DFT results

Compound  Space group  Functional  CIELAB lightness L*  a* (CIELAB colour)  b* coordinate in CIELAB colour space  Colour coordinate C* (CIELAB)
orthorhombic Ga2Mg3Zn2  Immm, #71  r²SCAN  90  -2  0.00  2
Zr2CrFe3  P63/mmc  r²SCAN  81  1  1  1